| Compound | Space group | Case | Method | Remark | Result |
|---|---|---|---|---|---|
| 4H-CSi | - | (B_Si–O_i) defect complex, 4H polytype, charge -1, Cs symmetry, local vibrational mode: the 2nd highest of 5, mostly of atoms other than the defect's B and O | RPBE at r2SCAN's lattice | may lie within the host's longitudinal optical band | harmonic wavenumber ν̃ 981 cm⁻¹ |
| α-cristobalite SiO2(101) with a single-silanol density of 4.9 nm⁻² | - | band of the rock of CH2 bonded to two C (the 4th highest in wavenumber of 5 such; one mode per cell) at the reacting site after the step O-H* + Ir(EtCp)(cod) → O-Ir(cod)* + EtCpH (cod = 1,5-cyclooctadiene), slab model with a cell area of 1.6 nm² | r2SCAN+rVV10 | such values missed their lab check in r2SCAN+rVV10; the product may have lower forms | band position (harmonic approximation) 699 cm⁻¹; harmonic freq. (deuterated, H → D) 558 cm⁻¹ |
| hydroxylated (0001) surface of α-Al2O3 at a bridging OH coverage of 15.3 nm⁻² | - | band of the rock of CH3 bonded to Si (mixed with the bend of OH bonded to two Al; the 2nd highest in wavenumber of 3 such; 2 modes per cell) at the reacting site after the step O-H* + O-SiMe2(NMe2)* → (O)2SiMe2* + HNMe2 (earlier: SiMe2(NMe2)2 binds at O-H and loses NMe2 as HNMe2), slab model with a cell area of 1.4 nm² | r2SCAN+rVV10 | such values missed their lab check in r2SCAN+rVV10; the product may have lower forms | intensity-weighted ⟨ν̃_harm⟩ 803 cm⁻¹ |
| β-Si3N4(10-10) with 4.5 NH2/nm² and 4.5 NH/nm² | - | band of the scissor of NH2 bonded to Si (6 modes per cell) at the reacting site before the step N-H* + HfCl4 → N-HfCl3* + HCl, slab model with a cell area of 1.3 nm² | DFT-PBEsol | such values missed their lab check in r2SCAN+rVV10 | intensity-weighted ⟨ν̃_harm⟩ 1514 cm⁻¹ |
| TeZn | - | (P_Te–H_i) defect complex, charge 0, C3v symmetry, further mode above the host's phonon bands: the only one calculated, largest on a Zn with 1 H and 3 Te as neighbours | DFT-r2SCAN | the defect has a further local mode, which wasn't calculated | harmonic wavenumber ν̃ 212 cm⁻¹ |
| uncovered (110) face of tungsten | - | band of the C-H stretch of CH3 bonded to N (the higher in wavenumber of 2 such; 2 modes per cell) at the reacting site after the step SiMe3(NMe2) → SiMe3* + NMe2*, slab model with a cell area of 1.1 nm² | DFT-PBEsol | such values missed their lab check in r2SCAN+rVV10; the product may have lower forms | intensity-weighted ⟨ν̃_harm⟩ 2902 cm⁻¹ |
| Si(001)-2×1 with adsorbed Cl on all spectator sites | - | band of the Se-H stretch of weakly hydrogen-bonded SeH bonded to Si (one mode per cell) at the reacting site after the step H2Se(g) → SeH* + H* (at the two atoms of one dimer (bare Si and bare Si)), slab model with a cell area of 2.4 nm² | rev-vdW-DF2 | the product may have lower forms | band position (harmonic approximation) 2268 cm⁻¹ |
| Ru(0001), with a quarter layer of O in hcp hollows (2×2) | - | band of the rock of CH3 bonded to Si (the highest in wavenumber of 3 such; 3 modes per cell) at the reacting site after the step SiMe3(NMe2) → SiMe3* + NMe2*, 1.0 nm² cell | rev-vdW-DF2 | such values missed their lab check in r2SCAN+rVV10; the product may have lower forms | intensity-weighted ⟨ν̃_harm⟩ 834 cm⁻¹ |
| diamond-cubic Ge | Fd-3m | interstitial F next to interstitial O, at the measured lattice, charge +1, Cs symmetry, local vibrational mode: the highest of 4, an asymmetric Ge-O-Ge stretch | DFT-HSE06 | - | harmonic frequency calculated in the 64-atom host supercell with one k-point 782 cm⁻¹ |
| uncovered (111) face of aluminum | - | band of the bend of CH bonded to two C and Ru (mixed with the bend of CH bonded to two C; the 2nd highest in wavenumber of 6 such; one mode per cell) at the reacting site after the step RuCp2 → Ru(C5H5)* + C5H5*, slab model with a cell area of 1.1 nm² | r2SCAN+rVV10 | such values missed their lab check in r2SCAN+rVV10; the product may have lower forms | band position (harmonic approximation) 1276 cm⁻¹; harmonic freq. (deuterated, H → D) 1000 cm⁻¹ |
| Mo(110), with half a layer of O in threefold hollows (2×1) | - | band of the antisymmetric Mo-O stretch of O bonded to three Mo and Si (the higher in wavenumber of 2 such; one mode per cell) at the reacting site after the step SiMe3(NMe2) → SiMe3* + NMe2*, 1.1 nm² cell | DFT-PBEsol | such values missed their lab check in r2SCAN+rVV10; the product may have lower forms | band position (harmonic approximation) 440 cm⁻¹ |
| bare Ir(111) | - | band of the antisymmetric C-H stretch of CH3 bonded to Al and Ir (the higher in wavenumber of 2 such; one mode per cell) at the reacting site before the step Cl* + AlMe2* → AlMe2Cl (earlier: AlMe2Cl monomer dissociates at its bond to Cl), 1.0 nm² cell | rev-vdW-DF2 | such values missed their lab check in r2SCAN+rVV10 | band position (harmonic approximation) 2968 cm⁻¹ |